Calculated properties

clean RuAl(110) slab, surface Al atom (bonded to 6 Ru and 3 Al, and to O of the adsorbate; 0.1 Å above the adsorbate-free surface's top heavy atom) beside intact adsorbed COS, coverage 1.00 per nm²
functional: PBEsol ΔSCF on r²SCAN+rVV10 geometries
remark: its lab check passed, but had no case like this; at best metastable, as a reacted form is lower
XPS chemical shift of Al 2p3/2 from the substrate component: 0.76 eV

amorphous Al2O3 with 7.2 F per nm², surface Al atom (bonded to F and 2 O, and to F of the adsorbate; 1.0 Å below the adsorbate-free surface's top heavy atom) beside intact adsorbed SiF4, coverage 0.90 per nm²
functional: r²SCAN ΔSCF on r²SCAN+rVV10 geometries
remark: its lab check passed, but had no case like this; one small patch, and a learned potential made the glass; the surface is metastable, as it has a lower form; at best metastable, as a reacted form is lower; a bond of the surface opens
XPS chemical shift of Al 2p3/2 from the substrate component: 0.29 eV
Al 2p3/2 BE shift from the substrate line (initial-state part only): -0.37 eV
core-hole screening contribution to the Al 2p3/2 BE shift relative to the substrate signal: 0.66 eV

F-covered AlN(0001) (3 F per 4 topmost Al), surface Al atom (bonded to 3 N and F; 1.9 Å below the adsorbate-free surface's top heavy atom; one of 2 alike) beside reacted SiCl4 (split into Cl3Si (on F) and Cl (on Al)), coverage 1.00 per nm²
functional: HSE06 ΔSCF on r²SCAN+rVV10 geometries
remark: its lab check passed, but had no case like this; the slab has an unscreened polarization field; the slab's own field lowers the top's lines by roughly 0.55 eV against the substrate's; other products may be lower
XPS chemical shift of Al 2p3/2 from the substrate component: 0.78 eV

clean NiAl(110) slab, surface Al atom (bonded to 6 Ni and 3 Al, and to Cl and W of the adsorbate; 0.1 Å above the adsorbate-free surface's top heavy atom) beside reacted WCl6 (split into Cl4W (on Al and Ni) and 2 × Cl (on Al and Ni)), coverage 1.08 per nm²
functional: RPBE ΔSCF on r²SCAN+rVV10 geometries
remark: its lab check passed, but had no case like this; other products may be lower
XPS chemical shift of Al 2p3/2 from the substrate component: 0.47 eV

gaseous aluminium trichloride dimer (Al2Cl6), Al atom (bonded to 4 Cl; one of 2 alike), isolated molecule
functional: RPBE ΔSCF on r²SCAN+rVV10 geometries
remark: its lab check passed, but lacked some of these elements
E<sub>B</sub>(Al 2p3/2) − E<sub>B</sub>(Al 2p3/2 of Al bonded to 3 Cl in gas-phase AlCl<sub>3</sub>): -0.06 eV

dehydrated a-SiO<sub>2</sub> surface carrying free OH groups (1.4 per nm²) alongside strained, exposed Si atoms, Al atom (bonded to 3 Cl, and to O of the surface) of intact adsorbed AlCl3, coverage 0.69 per nm²
functional: r²SCAN ΔSCF on r²SCAN+rVV10 geometries
remark: not checked against measurements; one small patch, and a learned potential made the glass; the surface is metastable, as it has a lower form; at best metastable, as a reacted form is lower
E<sub>B</sub>(Al 2p3/2) − E<sub>B</sub>(Al 2p3/2 of Al bonded to 3 Cl in gas-phase AlCl<sub>3</sub>): -1.79 eV
initial-state contribution to the Al 2p3/2 core-level shift relative to Al bonded to 3 Cl in gas-phase AlCl<sub>3</sub>: -1.02 eV
Al 2p3/2 final-state shift (screening part only) vs. Al bonded to 3 Cl in AlCl<sub>3</sub>(g): -0.77 eV

NH<sub>2</sub>/NH-terminated β-Si<sub>3</sub>N<sub>4</sub>(0001) with 6.0 NH<sub>2</sub> nm⁻² and 6.0 NH nm⁻², Al atom (in AlCl2H5HfN3; bonded to 2 N and 2 Cl) of the adsorbed product of the step Hf-N-H* + AlCl3 → Hf-N-AlCl2* + HCl (earlier: HfCl4 binds at N-H and loses Cl as HCl, then NH3 replaces the grafted group's Cl with NH2, releasing HCl (three times)), coverage 0.67 per nm²
functional: PBEsol ΔSCF on r²SCAN+rVV10 geometries
remark: not checked against measurements; the product may have lower forms
E<sub>B</sub>(Al 2p3/2) − E<sub>B</sub>(Al 2p3/2 of Al bonded to 3 Cl in gas-phase AlCl<sub>3</sub>): -5.12 eV